{"formula": "Si-O bond-breaking step in the wet etch of Si(CH3)2(OH)-OSiH3 (low-k organosilicate glass cluster model) by aqueous HF with HCl", "case": "3 further explicit waters, etchant at 1 mol/L, its parts already together, associative path", "xc": "ωB97M-V/C-PCM//B3LYP-D4", "remark": "this method missed its lab check; in ωB97M-V/SMD it lies below a neighboring minimum, so is no barrier from that side", "G_rel of the 3rd TS (Si–O bond scission with H transfer, T = 25 °C, zero at isolated reactants) [kJ mol⁻¹]": 41.8}
{"formula": "aqueous reaction Si(NHSiH3)2(NH2)-NHSiH3 + HF + HCl (Si–N cleavage, silicon nitride cluster model)", "case": "3 further explicit waters, etchant at 1 mol/L, its parts already together, associative path", "xc": "LC-ωPBE-D3(BJ)/SMD//B3LYP-D4", "remark": "this method missed its lab check", "ΔG(separated reactants → Si-N cleavage TS3) at 25 °C [kJ mol⁻¹]": -52.0, "product-complex free energy at 25 °C, referenced to the free reactants [kJ mol⁻¹]": -106.0}
{"formula": "Ge–O bond cleavage by HF in the germanium silicate cluster model GeF3-OSi(OH)3 in aqueous solution", "case": "3 further explicit waters, etchant at 1 mol/L, associative path", "xc": "ωB97M-V/SMD//B3LYP-D4", "remark": "this method missed its lab check; in ωB97M-V/SMD it lies below a neighboring minimum, so is no barrier from that side", "ΔG(TS3, H transfer) vs. separated reactants at 25 °C [kJ mol⁻¹]": -54.3}
{"formula": "Zr–O bond cleavage by H3PO4 in the zirconium silicate cluster model Zr(OH)3-OSi(OH)3 in aqueous solution", "case": "3 further explicit waters, etchant at 1 mol/L, a path on which the metal first binds the new group", "xc": "PBE0-D3(BJ)/SMD//B3LYP-D4", "remark": "this method missed its lab check; includes the metal's uptake of water; the metal may hold too few waters; forms with a further bridge, which can be much lower, were left out", "ΔG(separated reactants → Zr-O cleavage TS3) at 25 °C [kJ mol⁻¹]": -21.4, "product-complex free energy at 25 °C, referenced to the free reactants [kJ mol⁻¹]": -53.6}
{"formula": "aqueous Si-O scission with HF2⁻ as the etching species (SiF3-OSiH3 cluster for SiO2)", "case": "6 further explicit waters, etchant at 1 mol/L, associative path", "xc": "r²SCAN-D4/SMD//B3LYP-D4", "remark": "this method missed its lab check; in ωB97M-V/SMD it lies below a neighboring minimum, so is no barrier from that side", "ΔG(TS3, H transfer) vs. separated reactants at 25 °C [kJ mol⁻¹]": -42.5}
{"formula": "the aqueous cleavage of the Hf-O bond of Hf(OH)3-OHf(OH)3 (a cluster model of HfO2) by HF", "case": "no further explicit waters, etchant at 1 mol/L, a path on which the metal first binds the new group", "xc": "LC-ωPBE-D3(BJ)/SMD//B3LYP-D4", "remark": "this method missed its lab check; in ωB97M-V/SMD it lies below a neighboring minimum, so is no barrier from that side; includes the metal's uptake of water; the metal may hold too few waters; forms with a further bridge, which can be much lower, were left out", "ΔG(separated reactants → Hf-O cleavage TS3) at 25 °C [kJ mol⁻¹]": -24.2}
{"formula": "the aqueous cleavage of the Si-H bond of Si(CH3)3-H (a cluster model of hydrogen-rich SiC or SiCO) by OH⁻", "case": "3 further explicit waters, etchant at 1 mol/L, associative path", "xc": "PBE0-D3(BJ)/SMD//B3LYP-D4", "remark": "this method missed its lab check; in ωB97M-V/SMD it lies below a neighboring minimum, so is no barrier from that side", "ΔG(TS3, H transfer) vs. separated reactants at 25 °C [kJ mol⁻¹]": 30.6}
{"formula": "the aqueous oxidation of the Ge-Si bond of Ge(SiH3)(OH)2-SiH3 (a cluster model of SiGe) by H2O2", "case": "6 further explicit waters, etchant at 1 mol/L, multistep oxidation", "xc": "LC-ωPBE-D3(BJ)/SMD//B3LYP-D4", "remark": "this method missed its lab check; no saddle was found, so a constrained structure stands in for it", "ΔG(separated reactants → Ge-Si cleavage TS3) at 25 °C [kJ mol⁻¹]": 75.5}
{"formula": "splitting of the Si–Si bond of the Si model cluster SiF3-SiF3 on reaction with the OH⁻ anion under aqueous conditions", "case": "3 further explicit waters, etchant at 1 mol/L, associative path", "xc": "r²SCAN-D4/SMD//B3LYP-D4", "remark": "this method missed its lab check; the vibrations don't confirm a saddle", "ΔG‡ for Si-O bond formation via TS3 measured from the separated reactants at 25 °C [kJ mol⁻¹]": -63.6}